We ran DFT (r2SCAN) on a neutral Ag vacancy (next to 6 Ag and 6 Pd) in Pd7Ag5 (Pmm2) (36-atom cell, Pd-rich) and found that its E_f is 1.07 eV.
When Ba4CaAl5Sn (P-6m2) is calculated with r2SCAN+rVV10 (remark: doubtful), the N(E) within ~0.4 eV of E_F is 0.304 states/eV per atom.
We ran r2SCAN+rVV10 on ordered Sn0.5Ge0.5S0.25Te0.75 (Pm) and found that its lattice parameter a is 4.691 angstrom, its unit-cell edge length b is 4.147 angstrom and its length of lattice vector c is 11.72 angstrom.
We ran evGW0@r2SCAN on a neutral vacant O site (Va_O) (site 5 of 6) in ordered Hf0.75Zr0.25O2 (Amm2) (24-atom host supercell) and found that its calculated energy gap between occupied and unoccupied states is 2.928 eV.
We ran r2SCAN+SOC on the (100) facet of CaPtCuGa2 intermetallic (P4/nmm) (thickness t = 8.5 Å) and found that its electron work function is 4.00 eV.
We ran DFT (r2SCAN) on the (100) facet of CaLa2Pt2 intermetallic (P4/mbm) (thickness t = 4.0 Å) and found that its surface energy σ is 0.98 J/m2.
When Ti2WRu intermetallic (P4/mmm) is calculated with r2SCAN+SOC, the N(E) within ~0.2 eV of E_F is 0.742 states/eV per atom and the mean carrier speed at the Fermi energy is 4.952 10⁵ m/s.
We ran DFT (r2SCAN) on the (110) facet of La5PtZn4 intermetallic (P4/mmm) (thickness t = 10.4 Å) (remark: doubtful: the cells may differ in a second way, such as a distortion that only some of them made, so their differences needn't come from the stated change) and found that its surface energy σ is 0.81 J/m2.
When a nanosheet of lead tin selenide (Pb5SnSe6) (Amm2) (2-layer) is calculated with DFT (LDA) (remark: doubtful), the ionization energy is 4.44 eV.
When a neutral vacant Sn site (Va_Sn) (site 3 of 3) in ordered Si0.5Sn0.5 (C2) (30-atom host supercell) is calculated with hybrid DFT (HSE06), the calculated energy gap between occupied and unoccupied states is 0.000 eV.
When the (110) facet of VMn2Co intermetallic (Fm-3m) (thickness t = 4.0 Å) is calculated with DFT (PBEsol) (remark: doubtful), the surface energy σ is 2.81 J/m2.
We ran DFT (r2SCAN) on ordered Zn0.5Hg0.5Se0.125S0.125Te0.75 (Cm) and found that its calculated band gap is 0.00 eV.
We ran DFT (r2SCAN) on a (10-10) film of K2AlF6 (about 10 Å thick (on the ordered crystal's own axes), with Cs for the outermost K) and found that its electron work function is 6.72 eV.
We ran DFT (PBEsol) on yttrium tungsten oxide (YWO4) (C2/c) (remark: without LO-TO splitting) and found that its highest optical phonon frequency at Γ is 811 1/cm.
When the (010) surface of Na2CN2 (C2/m) (14.8 Å film) is calculated with N12, the conduction band minimum below the vacuum level is 1.44 eV.
We ran DFT (r2SCAN) on Zn3V2O8 (Cmce) and found that its E_form is -2.15 eV atom⁻¹.